Computed values

crystal  symmetry  method  formation energy [eV atom⁻¹]  observed
Rh4GeSb3  Pm  r²SCAN  -0.54  -
RhPt2Al2  Cmmm  r²SCAN  -0.97  -
Na2CuBe2O4  C2/m  r²SCAN  -1.98  -
Hf2NbMn9  R-3m  r²SCAN  0.01  -
Tl3MnIn3I8  R-3m  r2SCAN+U+rVV10  -0.61  -
Ba2MgRe2N6  R-3m  r²SCAN  -0.74  -
Nb2CrMn  P4/mmm  r²SCAN  0.09  -
Sr2Zn2In3  Cmcm  r²SCAN  -0.38  -
Y5Rh2Pd  I4/mcm  r²SCAN  -0.70  -
MgCoIrGa  F-43m  r²SCAN  -0.31  -
BaCu2Te2Se6  P-1  r2SCAN+rVV10  -0.45  -
Sr2Mg3Si4  C2/m  r²SCAN  -0.39  -
CaAl2SiO6  P1  r²SCAN  -3.29  CaAl2SiO6 (Ca-Tschermak clinopyroxene, C2/c): formation enthalpy -3306 kJ/mol (298 K)
SrLa2Rh  R3m  r²SCAN  -0.45  -
Sr5PbBr12  C2/m  r2SCAN+rVV10  -2.14  -
Sc5Ni2In4  Pbam  r²SCAN  -0.59  -
Sc2MnZn3  P63/mmc  r²SCAN  -0.34  -
C14H10MnN6O4  Cc  r2SCAN+rVV10  -0.24  -
K3Nd2YSe6  C2/m  r2SCAN+rVV10  -2.04  -
PdAg3  Pmmn  r²SCAN  -0.07  -
NiCoGaO4  P4122  r2SCAN+U  -1.60  -
MnFe2Co3Sn6  P2/m  r²SCAN  0.04  -
SrCa2LaS4  P2/m  r²SCAN  -2.40  -
Cs4V2S7  C2/m  r2SCAN+rVV10  -1.32  -
AuSbOSe  P21  r²SCAN  -0.57  -
Nb2WTe6  C2/m  r2SCAN+rVV10  -0.36  -
AgAuTe2  Immm  r2SCAN+rVV10  -0.03  -
Sr2ScNpO6  P21/c  r²SCAN  -3.47  -
V6PtGa  Amm2  r²SCAN  -0.29  -
NaCu2AsSe4  I-42m  r²SCAN  -0.38  -
Cs3(B12Cl12)I  R-3m  r²SCAN  -1.14  -
Pt2Ge  Pnma  r²SCAN  -0.35  -